{"formula": "non-crystalline Si₃N₄ with areal densities of 4.3 fluorine atoms/nm² and 4.3 NH groups/nm²", "case": "etch step (*N)2(*NH)SiF + HF(g) → (*N)2SiF2···*NH2 (HF adding across the Si-N back bond (to *NH)), at the Si that starts bonded to F at 1.59, N at 1.69, N at 1.80 and N at 1.84 Å, 1.16 nm² cell", "xc": "rev-vdW-DF2//r2SCAN+rVV10", "remark": "r2SCAN+rVV10 missed its lab check on barriers; its edge-sharing tetrahedra may be unusually reactive; one patch of a glass that a learned potential made; one site of one small amorphous model; the surface is metastable, as it has a lower form", "activation energy from the adsorbed state [eV]": 1.66, "barrier height relative to the separated reactants [eV]": 1.19}
{"formula": "amorphous SiO₂ surface bearing 1.4 free OH groups per square nanometer", "case": "etch step (*O)3SiF + HF(g) + NH3(g) → (*O)2SiF2 + *OH + NH3(g) (HF breaking the Si-O back bond, with NH3 as the proton's relay), at the Si that starts bonded to F at 1.58, O at 1.63, O at 1.63 and O at 1.65 Å, whose 1.65 Å bond breaks, 1.45 nm² cell", "xc": "RPBE//r2SCAN+rVV10", "remark": "r2SCAN+rVV10 missed its lab check on barriers; a barrierless path may exist; a higher saddle may lie on the way; one patch of a glass that a learned potential made; one site of one small amorphous model; the saddle covers only a later part of the step; the surface is metastable, as it has a lower form", "activation energy from the adsorbed state [eV]": 0.17, "barrier height relative to the separated reactants [eV]": -0.42, "max(E_later − E_earlier) over all pairs of states on the reaction pathway, desorption included [eV]": 0.32}
{"formula": "Ge(110) with a monolayer of H (one on each outermost Ge atom)", "case": "etch step (*Ge)(*GeH)Ge(OH)2 + H2O(g) + H2O(g) → (*Ge)Ge(OH)3 + *GeH2 + H2O(g) (H2O breaking the Ge-Ge chain bond, with a second H2O as the proton's relay; once the site has reacted with 1 H2O), 1.36 nm² cell", "xc": "HSE06-D3(BJ)//r2SCAN+rVV10", "remark": "r2SCAN+rVV10 missed its lab check on barriers; a higher saddle may lie on the way; the saddle covers only a later part of the step", "activation energy from the adsorbed state [eV]": 2.01, "barrier height relative to the separated reactants [eV]": 1.10}
{"formula": "amorphous SiBCN with 8% H (modelled as Si28B24N54C8H10)", "case": "reaction B-C + CH3OH → B-OCH3 + H-C of one molecule with one B-C bond, mean over 3 typical bonds", "xc": "r2SCAN on r2SCAN+rVV10 geometries", "remark": "barely checked against measurements; the glass is a bond-switching model; this glass's gap and easiest reactions may be those of defects; probably about 0.2 eV too low, to judge by coupled cluster on molecules; many such bonds gave no path; at some sites it includes the molecule's move from another atom, where it may react more easily", "activation energy E_a from the lowest-energy pre-reaction state at the bond [eV]": 2.72}
{"formula": "clean (110) surface of InP", "case": "reaction SbH3(g) → SbH2* + H* (dissociative adsorption; SbH2 goes to the In atom and H to the P atom) at two bonded surface atoms (bare In and bare P), 1.47 nm² cell", "xc": "rev-vdW-DF2//r2SCAN+rVV10", "remark": "r2SCAN+rVV10 missed its lab check on barriers", "activation energy from the adsorbed state [eV]": 0.91, "E_TS relative to the separated reactants [eV]": 0.33, "reverse activation energy [eV]": 1.44}
{"formula": "fluorinated α-Al₂O₃(0001), θ(F) = 10.2 nm⁻²", "case": "ligand transfer F* + GaCl3 → Cl* + GaFCl2, which hands Cl to a top Al atom (originally bonded to 2 O and 2 F), 1.37 nm² cell", "xc": "HSE06-D3(BJ)//r2SCAN+rVV10", "remark": "r2SCAN+rVV10 missed its lab check on barriers; a higher saddle may lie on the way; the starting site has a lower form", "activation energy from the adsorbed state [eV]": 0.52, "TS energy relative to separated reactants [eV]": -0.64, "reverse activation barrier relative to the adsorbed products [eV]": 0.22}
{"formula": "(100)-oriented Si₀.₅Ge₀.₅ with a 2×1 surface whose dimer atoms each carry one H", "case": "etch step (*Si)2(*SiH)Ge(OH) + H2O(g) + H2O(g) → (*Si)2Ge(OH)2 + *SiH2 + H2O(g) (H2O breaking the Ge-Si dimer bond, with a second H2O as the proton's relay), at the Ge that starts bonded to O at 1.81, Si at 2.40, Si at 2.41 and Si at 2.46 Å, whose 2.46 Å bond breaks, 1.22 nm² cell", "xc": "HSE06-D3(BJ)//r2SCAN+rVV10 with a ωB97M-V cluster correction", "remark": "r2SCAN+rVV10 missed its lab check on barriers; a lower path may exist; one random arrangement of the alloy; the saddle may be that of another motion", "activation energy from the adsorbed state [eV]": 1.63, "barrier height relative to the separated reactants [eV]": 0.72, "E_a,rev (from adsorbed products) [eV]": 1.39}
{"formula": "3C-SiC(001) (2×1), H-covered apart from the site", "case": "reaction SiH2(g) + CH3* → CH2(SiH3)* (insertion in a surface bond) at a surface Si atom, a neighbouring Si bears H, 1.52 nm² cell", "xc": "r2SCAN+rVV10", "remark": "not checked against measurements", "activation energy from the adsorbed state [eV]": 0.57, "reverse activation energy [eV]": 2.94}
{"formula": "otherwise clean GaAs(110) surface", "case": "reaction H* + H* → H2(g) (recombinative desorption) at two bonded surface atoms (Ga-H and P-H), 1.35 nm² cell", "xc": "rev-vdW-DF2//r2SCAN+rVV10", "remark": "r2SCAN+rVV10 missed its lab check on barriers; a higher saddle may lie on the way", "E_a [eV]": 1.63, "E_a,rev (from adsorbed products) [eV]": 1.33}
{"formula": "Si(100)-(2×1), with one Cl on each dimer atom", "case": "etch step (*Si)2(*SiCl)SiCl + HCl(g) → (*Si)2SiCl2 + *SiHCl (HCl breaking the Si-Si dimer bond; doped with As; As in place of a subsurface Si, two bonds from the site), 1.18 nm² cell", "xc": "RPBE//r2SCAN+rVV10", "remark": "r2SCAN+rVV10 missed its lab check on barriers; a lower path may exist; a state is metallic, and so sensitive to the k-mesh; for very heavy doping, and the dopant's effect is uncertain by about 0.1 eV", "activation energy from the adsorbed state [eV]": 2.27, "barrier height relative to the separated reactants [eV]": 2.32, "reverse activation energy [eV]": 1.41, "largest energy rise from any state to a later one on the reaction profile (overall barrier) [eV]": 2.32}
{"formula": "bare AlN(10-10)", "case": "etch step CH2F2(g) → CH2 (on 1 N) + 2 F (each on 1 Al), with the surface's Al-N formed, and Al-N parted (CH2F2 breaking its C-F bond), 0.93 nm² cell", "xc": "HSE06-D3(BJ)//r2SCAN+rVV10", "remark": "not checked against measurements; crowded by its periodic images", "activation energy from the adsorbed state [eV]": 1.06, "barrier height relative to the separated reactants [eV]": 0.19, "reverse activation energy [eV]": 5.67}
{"formula": "otherwise clean InAs(110) surface", "case": "reaction SH* → S* + H* (decomposition of an adsorbed fragment; the group's H moves to a surface As atom that is three or more bonds from its site, and its S atom bonds to a surface In atom that is two bonds from its site) at two bonded surface atoms (In-SH and As-H), 1.57 nm² cell", "xc": "r2SCAN+rVV10", "remark": "this method missed its lab check on barriers", "E_a [eV]": 0.92, "reverse activation barrier with an intermediate as starting state [eV]": 0.04}
{"formula": "amorphous Si2N2O with 1.7 NH2, 3.4 OH and 3.4 NH per nm²", "case": "etch step (*NH)2(*O)Si(OH) + HF(g) + NH3(g) → (*NH)2(*O)SiF + H2O(g) + NH3(g) (HF replacing OH, with NH3 as the proton's relay), at the Si that starts bonded to O at 1.62, O at 1.66, N at 1.70 and N at 1.73 Å, whose 1.62 Å bond breaks, 1.18 nm² cell", "xc": "r2SCAN+rVV10", "remark": "this method missed its lab check on barriers; a higher saddle may lie on the way; a proton is already shared or passed in the adsorbed state; its edge-sharing tetrahedra may be unusually reactive; one patch of a glass that a learned potential made; one site of one small amorphous model; the saddle covers only a later part of the step; the surface is metastable, as it has a lower form", "activation energy from the adsorbed state [eV]": 1.41, "max(E_later − E_earlier) over all pairs of states on the reaction pathway, desorption included [eV]": 1.58}
{"formula": "HfF₄ (100) surface", "case": "ligand transfer F* + BF2Cl → Cl* + BF3, which hands Cl to a top Hf atom (originally bonded to 6 F), 1.52 nm² cell", "xc": "rev-vdW-DF2//r2SCAN+rVV10", "remark": "r2SCAN+rVV10 missed its lab check on barriers", "activation energy from the adsorbed state [eV]": 0.01, "TS energy relative to separated reactants [eV]": -0.44, "reverse activation barrier relative to the adsorbed products [eV]": -0.02}